Calculated properties

pristine W(110), reaction SiH2(NEt2)2 → SiH(NEt2)2* + H* (SiH2(NEt2)2 = bis(diethylamino)silane), in-plane cell area 1.13 nm², pressure of the gas 10 Pa by transition-state theory on optB88-vdW//r²SCAN+rVV10 (remark: r2SCAN+rVV10 missed its lab check on sticking probabilities; crowded by its periodic images) => Arrhenius parameter E_a for the rate constant from the adsorbed state at 250 °C 0.08 eV, log10 of the surface reaction rate constant relative to the adsorbed state, k in s⁻¹, T = 250 °C 12.6
(2×2)-O/Ru(0001) with 1/4 ML of O at hcp sites, reaction Ru(tmm)(CO)3 → C7H5O3Ru* + H* (by C-H scission, on the surface's metal atoms; Ru(tmm)(CO)3 = tricarbonyl(trimethylenemethane)ruthenium), in-plane cell area 1.01 nm², pressure of the gas 10 Pa by transition-state theory on r²SCAN+rVV10 (remark: this method missed its lab check on sticking probabilities) => Arrhenius parameter E_a for the rate constant from the adsorbed state at 250 °C 1.11 eV, log10(A / s⁻¹) for the reaction from the adsorbed state at 250 °C 14.1, log10 of the surface reaction rate constant relative to the adsorbed state, k in s⁻¹, T = 250 °C 3.5, log10(k_rev/s⁻¹) at 250 °C 9.2, log10 of the reactive sticking coefficient at 250 °C 0.0
TiN(100) (clean surface), reaction Mo(PhEt)2 → C16H19Mo* + H* (by C-H scission, on the surface's metal atoms; Mo(PhEt)2 = bis(ethylbenzene)molybdenum), in-plane cell area 1.16 nm², pressure of the gas 10 Pa by transition-state theory on r²SCAN+rVV10 (remark: this method missed its lab check on sticking probabilities; crowded by its periodic images) => Arrhenius parameter E_a for the rate constant from the adsorbed state at 250 °C 1.05 eV, log10(A / s⁻¹) for the reaction from the adsorbed state at 250 °C 12.4, log10 of the surface reaction rate constant relative to the adsorbed state, k in s⁻¹, T = 250 °C 2.2
NH2/NH-terminated amorphous Si3N4 (4.3 NH2/nm², 4.3 NH/nm²), reaction N-H* + MoCl5 → N-MoCl4* + HCl at a full inhibitor layer of CF3COOH (bound by CF3COOH + NH2* → C2O2F3* + NH3; 3.4 per nm²), in-plane cell area 1.16 nm², pressure of the gas 10 Pa by transition-state theory on optB88-vdW//r²SCAN+rVV10 (remark: not checked against measurements; its edge-sharing tetrahedra may be unusually reactive; one patch of a glass that a learned potential made; the slab has a lower form; with estimated vibrations) => Arrhenius parameter E_a for the rate constant from the adsorbed state at 400 °C 2.08 eV, log10 of the surface reaction rate constant relative to the adsorbed state, k in s⁻¹, T = 400 °C -4.9, log10(k_rev/s⁻¹) at 400 °C -1.1, log10 of the reactive sticking coefficient at 400 °C -16.3
pristine Cu(111), reaction C5H9O2* + H2 → tBuCOOH + H* at a full inhibitor layer of pivalic acid (bound by tBuCOOH → C5H9O2* + ½ H2; 3.4 per nm²), in-plane cell area 1.48 nm², pressure of the gas 10 Pa by transition-state theory on rev-vdW-DF2//r²SCAN+rVV10 (remark: r2SCAN+rVV10 missed its lab check on layers' densities and losses) => Arrhenius parameter E_a for the rate constant from the adsorbed state at 250 °C 0.61 eV, log10 of the surface reaction rate constant relative to the adsorbed state, k in s⁻¹, T = 250 °C 6.0, log10(k_rev/s⁻¹) at 250 °C 8.8, log10 of the reactive sticking coefficient at 250 °C -8.0
amorphous SiO2 with 4.1 OH per 100 Å² of surface, reaction [C4H11O2Si]* + Mo(CO)6 → [C4H11O2Si]Mo(CO)5* + CO at a full inhibitor layer of butyltrihydroxysilane (bound by Si(nBu)(OH)3 + H* → SiC4H11O2* + H2O; 2.8 per nm²), in-plane cell area 1.45 nm², pressure of the gas 10 Pa by transition-state theory on r²SCAN+rVV10 (remark: not checked against measurements; an unconfirmed saddle; one patch of a glass that a learned potential made; the slab has a lower form; with estimated vibrations) => Arrhenius parameter E_a for the rate constant from the adsorbed state at 250 °C 1.35 eV, log10(A / s⁻¹) for the reaction from the adsorbed state at 250 °C 12.4, log10 of the surface reaction rate constant relative to the adsorbed state, k in s⁻¹, T = 250 °C -0.7, log10(k_rev/s⁻¹) at 250 °C 8.3, log10 of the reactive sticking coefficient at 250 °C -11.7
amorphous Al2O3 with 7.2 OH per nm², reaction O-H* + MoO2Cl2 → O-MoO2Cl* + HCl at a full inhibitor layer of benzotriazole (bound by benzotriazole + OH* → C6H4N3* + H2O; 3.6 per nm²), 1.11 nm² cell, gas at 10 Pa by transition-state theory on r²SCAN+rVV10 (remark: not checked against measurements; one patch of a glass that a learned potential made; the slab has a lower form; with estimated vibrations) => Arrhenius parameter E_a for the rate constant from the adsorbed state at 400 °C 1.34 eV, log10(A / s⁻¹) for the reaction from the adsorbed state at 400 °C 11.3, log10 of the surface reaction rate constant relative to the adsorbed state, k in s⁻¹, T = 400 °C 1.3, log10(k_rev/s⁻¹) at 400 °C 9.0, Arrhenius activation energy for desorption of the gaseous product at 400 °C 0.52 eV, log10 of the prefactor of desorption of the gaseous product in s⁻¹ at 400 °C 16.1
amorphous HfO2 with 6.7 OH per 100 Å² of surface, reaction O-H* + HfCp2Me2 → O-Hf(C5H5)2Me* + CH4 (HfCp2Me2 = bis(cyclopentadienyl)dimethylhafnium) at a full inhibitor layer of bis(dimethylamino)dimethylsilane (bound by SiMe2(NMe2)2 + H* → SiC4H12N* + C2H7N; 1.7 per nm²), in-plane cell area 1.19 nm², pressure of the gas 10 Pa by transition-state theory on rev-vdW-DF2//r²SCAN+rVV10 (remark: not checked against measurements; one patch of a glass that a learned potential made; with estimated vibrations) => Arrhenius parameter E_a for the rate constant from the adsorbed state at 250 °C 2.08 eV, log10 of the surface reaction rate constant relative to the adsorbed state, k in s⁻¹, T = 250 °C -8.8, log10(k_rev/s⁻¹) at 250 °C -7.8, log10 of the reactive sticking coefficient at 250 °C -22.6
pristine Mo(110), reaction Ru(tmm)(CO)3 → C7H5O3Ru* + H* (by C-H scission; Ru(tmm)(CO)3 = tricarbonyl(trimethylenemethane)ruthenium) at a full inhibitor layer of acetic acid (bound by AcOH → C2H3O* + O* + ½ H2; 3.9 per nm²), less one molecule per cell,, in-plane cell area 1.54 nm², pressure of the gas 10 Pa by transition-state theory on rev-vdW-DF2//r²SCAN+rVV10 (remark: not checked against measurements; with estimated vibrations) => Arrhenius parameter E_a for the rate constant from the adsorbed state at 250 °C 1.00 eV, log10 of the surface reaction rate constant relative to the adsorbed state, k in s⁻¹, T = 250 °C 3.5, log10 of the reactive sticking coefficient at 250 °C -10.4
buckled-dimer p(2×2) phase of the clean (100) face of silicon, reaction SiH3Me → SiH2Me* + H* (SiH3Me = methylsilane), in-plane cell area 1.18 nm², pressure of the gas 10 Pa by transition-state theory on optB88-vdW//r²SCAN+rVV10 (remark: r2SCAN+rVV10 missed its lab check on sticking probabilities; a lower path may exist) => Arrhenius parameter E_a for the rate constant from the adsorbed state at 250 °C 0.39 eV, log10 of the surface reaction rate constant relative to the adsorbed state, k in s⁻¹, T = 250 °C 8.5, log10(k_rev/s⁻¹) at 250 °C -6.5, log10 of the reactive sticking coefficient at 250 °C -2.1